In<sub>4</sub>Sn<sub>4</sub>BiSb<sub>3</sub> (space group #156) | HSE06 hybrid DFT (remark: doubtful: it includes the strain energy of another functional's geometry) | ΔH<sub>mix</sub> relative to InSnSb (P3m1) and InSnBi (P3m1): 1.234 meV per atom
In<sub>4</sub>Sn<sub>4</sub>Bi<sub>3</sub>Sb (space group #156) | SOGGA11 (remark: doubtful: it includes the strain energy of another functional's geometry) | ΔH<sub>mix</sub> relative to InSnSb (P3m1) and InSnBi (P3m1): 1.359 meV per atom